DFT results

VCo3 (I4/mmm); DFT-LDA (remark: doubtful: it includes the strain energy of another functional's geometry); formation energy per atom: -0.20 eV atom⁻¹
corundum-type In2O3; r2SCAN meta-GGA; formation energy per atom: -1.86 eV atom⁻¹; vs experimental value: formation enthalpy -925.92 kJ/mol (α, 298 K)
LiCuAl10O16 (#10); PBE+D3(BJ) (remark: doubtful: it includes the strain energy of another functional's geometry); formation energy per atom: -2.79 eV atom⁻¹
ZrSnS2Se2 (#6); PET-MAD-S 1.6 (machine-learned potential) (remark: doubtful: it includes the strain energy of another functional's geometry); formation energy per atom: -1.04 eV atom⁻¹
BiSbI6, sheet; DFT (PBEsol); formation energy per atom: -0.61 eV atom⁻¹
InGaSc2O6 (#8); r2SCAN meta-GGA (remark: doubtful: it includes the strain energy of another functional's geometry); formation energy per atom: -2.84 eV atom⁻¹
orthorhombic tridymite (SiO2) (#20); r2SCAN meta-GGA; formation energy per atom: -3.01 eV atom⁻¹; vs experimental value: SiO2 (cristobalite): formation enthalpy -909.5 kJ/mol, or -3.142 eV/atom (298 K)
CsAsO2 (#57); MACE-MPA-0+D3(BJ) (machine-learned potential); formation energy per atom: -1.68 eV atom⁻¹
Hf3TiNb2N6 (#12); RPBE (remark: doubtful: it includes the strain energy of another functional's geometry); formation energy per atom: -1.48 eV atom⁻¹
VS2 (#194); DFT (PBEsol) (remark: doubtful: it includes the strain energy of another functional's geometry); formation energy per atom: -0.97 eV atom⁻¹
Cu2InAlO4 (#164); DFT (PBEsol); formation energy per atom: -1.54 eV atom⁻¹
Bi2Sb2Se3TeS2 (Pm); PBE+D3(BJ); formation energy per atom: -0.32 eV atom⁻¹
Fe2Ni3 (Immm); DFT (PBEsol) (remark: doubtful: it includes the strain energy of another functional's geometry); formation energy per atom: -0.04 eV atom⁻¹
In3Al2GaN6 (#8); DFT-LDA (remark: doubtful: it includes the strain energy of another functional's geometry); formation energy per atom: -0.71 eV atom⁻¹
TiSi2O6 (#5); DFT (PBEsol); formation energy per atom: -2.93 eV atom⁻¹
GeCrTe3 (#148), isolated sheet, layer count 1; PET-OMat-S (machine-learned potential) (remark: doubtful: it includes the strain energy of another functional's geometry); formation energy per atom: -0.17 eV atom⁻¹